| formula | symmetry | case | functional | remark | result |
|---|---|---|---|---|---|
| monoclinic HfO2 | P21/c, monoclinic | interstitial copper atom (Cu_i), total spin moment of 0 μB in the +3 charge state and 1 μB in the +2 charge state | HSE06 | such values missed their lab check | relaxation energy (charge +3, from the geometry of charge +2) 1.00 eV; Huang Rhys factor (charge +3, from the geometry of charge +2) 20; effective phonon energy (charge +3, along the +3/+2 configuration coordinate) 42 meV; relaxation energy (charge +2, from the geometry of charge +3) 1.11 eV; Huang Rhys factor (charge +2, from the geometry of charge +3) 23; effective phonon energy (charge +2, along the +3/+2 configuration coordinate) 41 meV |
| clean (111) surface of copper | - | Cl atom (in Cl2OP; bonded to P) of reacted POCl3 (split into Cl2OP (on Cu) and Cl (on Cu)), 1.14 nm⁻² coverage | r2SCAN ΔSCF on r2SCAN+rVV10 geometries | its lab check passed, but had no case like this; other products may be lower | core-level Cl 2p3/2 binding energy (from the Fermi level, calibrated to one measured line) 199.04 eV |
| hydrogen interstitial (H_i) in amorphous In-Zn oxide with In:Zn = 1:2 | - | model 2 (156 atoms/cell) | DD-PBE0 | a learned potential made the glass; the activation energy is too high, to judge by measurements; corrected for the glass's own relaxation | long-range migration barrier from the deepest site (charge +1) 1.50 eV |
| the gas-phase reaction CoCp(CO)(PH3) → CoCp(CO) + PH3 | - | - | ωB97M-V//PBE0-D3(BJ) | this method missed its lab check; unsure, as CCSD(T) disagrees | bond dissociation enthalpy at 298 K 73.5 kJ/mol; Gibbs energy of reaction at 298 K and 1 bar 23 kJ/mol; Gibbs energy of reaction at 500 K and 1 bar -11 kJ/mol; Gibbs energy of reaction at 700 K and 1 bar -45 kJ/mol |
| a 6-layer stack of MoS2 in AbA BcB CaC AbA BcB CaC stacking | - | sites lettered from the bottom, anions in capitals | r2SCAN+rVV10 | not checked against measurements | share of the conduction band minimum on layer 5 from the bottom 0.00 %; share of the conduction band minimum on layer 6 from the bottom 0.00 % |
| surface reaction SiHI_ads → SiH_ads + I_ads on C54-type TiSi2(131) terminated by both Si and Ti atoms (axis convention a < b < c) | - | - | rev-vdW-DF2 | this method missed its lab check | activation barrier from the adsorbed reactant 0.05 eV |
| aqueous [Si(C6H4O2)(OH)3]⁻ | - | trigonal bipyramidal, singlet, ligand bound by 2 phenolic O; ligand, in any protonation state: catecholate | ωB97M-V/SMD//B3LYP-D4 with no outer waters | - | HOMO energy -7.741 eV; LUMO energy (may be a diffuse state) 0.821 eV; continuum solvation energy -249.6 kJ/mol; dipole moment (about the center of mass) 8.33 D |
| ordered Hf0.5Zr0.5O2 | Cmmm, orthorhombic | interstitial tantalum atom (Ta_i) | r2SCAN with HSE06 band edges | a lower state may be missing; the carriers may be the host's own; a charge may not be stable; a further charge may be stable | lowest stable charge -3 e |